Formula	Space group	System	Functional	Remark	Result
(112̄0) Ag₂Cu₇ surface	#148	6.8 Å slab	HSE06	-	density of states N(E) averaged over approximately EF ± 0.2 eV 0.294 states/eV per atom
Sr2CuZn7	C222	Li substituting for Zn (site 4 of 5), 1 in 21	r2SCAN	-	density of states N(E) averaged over approximately EF ± 0.4 eV 0.492 states/eV per atom
PtNiAl₃	#156	V(Al)⁰ (site 1 of 9), relative to the pure elements, supercell of 45 atoms	SCAN+rVV10	doubtful: it includes the strain energy of another functional's geometry	defect formation energy 3.7 eV
V₅InBC	#44	-	r2SCAN	-	polycrystalline transverse sound velocity 3.608 km/s; Debye characteristic temperature from elastic data 518.9 K
V4InAlC2	P-6m2	(11-20) surface, 7.3 Å film	PBEsol	-	density of states N(E) averaged over approximately EF ± 0.2 eV 0.838 states/eV per atom
Ag₄Zn₅Al	#123	-	PET-MAD-S 1.6 (machine-learned potential)	-	lowest ω_opt(Γ) (< 0 if imaginary) 29.66 1/cm
InGaSn2	P4/mmm	Zn substituting for Ga, 1 in 8	HSE06	doubtful: the k-mesh, or the interpolation on it, may be too coarse	substitutional energy 0.6 eV
keatite (SiO₂)	#96	F(O) (site 1 of 3), on 1 of 24 sublattice sites	r2SCAN0	-	calculated occupied-unoccupied gap 4.326 eV; net spin magnetic moment per cell 1 μB
HfTa₃C₂	#164	-	SCAN+rVV10	doubtful: it includes the strain energy of another functional's geometry	E_form -0.6 eV atom⁻¹
(010) NiSiSe surface	#29	11.4 Å slab	HISS	-	E_vac − E_CBM 5.1 eV
Ti4CoIr3As4	P-43m	-	PBEsol	-	volume per atom 16 Å3/atom
In5N4P	R3m	(11-20) surface, 3.6 Å film	r2SCAN	-	γ_surf 0.9 J m⁻²
TlCdF₂Cl	#99	Hᵢ⁰, supercell size: 30 atoms	HSE06	-	calculated largest energy gap near the Fermi level 3.342 eV; calculated occupied-unoccupied gap 0.000 eV
AgNiSO₄F	#2	V(Ni)⁰ (site 1 of 2), relative to the pure elements, supercell of 32 atoms	LAK	doubtful: it includes the strain energy of another functional's geometry	defect formation energy 5.0 eV
(110) CoPtCu surface	#99	5.7 Å slab	HSE06	-	calculated energy gap 0.0 eV
(110) Heusler GdCu₂In surface	-	4.6 Å slab	N12	-	work function Φ 2.8 eV
(112̄0) Hf₂ZnC surface	#166	4.9 Å slab	r2SCAN	-	γ_surf 2.5 J m⁻²
(112̄0) Sc₄InAl surface	#187	4.9 Å slab	PBEsol	-	density of states N(E) averaged over approximately EF ± 0.2 eV 1.877 states/eV per atom
(100) Fe₅Ir₄ surface	#139	7.8 Å slab	MACE-MPA-0 (machine-learned potential)	-	γ_surf 2.7 J m⁻²
Rb2NbO3F	I4mm	(100) surface, 10.0 Å film	PBEsol	-	calculated energy gap 0.5 eV
La₂AuCu₂	#127	-	HSE03	-	density of states N(E) averaged over approximately EF ± 0.4 eV 0.665 states/eV per atom
(112̄0) Ca₂SnTe₃ surface	#164	6.7 Å slab	LDA	-	calculated energy gap 0.2 eV
Hf2TiN3	P21/m	(100) surface, 5.4 Å film	PBEsol	-	work function Φ 4.0 eV
Sn2GeCl8	P21/c	-	HSE06	doubtful: it includes the strain energy of another functional's geometry	mixing energy relative to Sn₃Cl₈ and Ge₃Cl₈ in the P21/c structure 21.93 meV/atom
SrAu4In	F-43m	-	HSE06	-	density of states N(E) averaged over approximately EF ± 0.4 eV 0.404 states/eV per atom
TaNb₂WCo₈	#156	Nb-site vanadium (next to 12 Co, 1 Nb and 3 W), on 1 of 6 sublattice sites	HISS	-	density of states N(E) averaged over approximately EF ± 0.4 eV 0.705 states/eV per atom
YAl	#221	Sr(Y), on 1 of 16 sublattice sites	r2SCAN	-	substitutional energy 1.1 eV
(001) Sc₂S₃ surface	#70	5.5 Å slab	PBEsol	-	ionization potential (IP) 5.3 eV
tetragonal Cr₂B	-	F(B), on 1 of 8 sublattice sites	PBEsol+DMFT	-	maximum dynamically screened moment of a d shell in the paramagnetic state 0.488 μB; largest instantaneous d-shell magnetic moment 2.071 μB
Ag₃SiTe₄	#121	Ga(Si), on 1 of 5 sublattice sites	r2SCAN+SOC	-	density of states N(E) averaged over approximately EF ± 0.4 eV 0.471 states/eV per atom
Al2MoW4	R-3m	-	EAM (force field)	-	Debye characteristic temperature from elastic data 341.4 K
(101̄1) WPd₄ surface	#166	4.8 Å slab	WC	-	work function Φ 4.8 eV